CO2 adsorbed on bare Ti(0001) (coverage 0.84 per nm², intact) was studied in r2SCAN+rVV10 (remark: the slab's magnetism is unchecked; the slab's magnetism is probably much exaggerated), where its ΔΦ_ads equals 0.04 eV and its adsorbate magnetic moment, Hirshfeld spin analysis, magnitude equals 0.03 Bohr magnetons.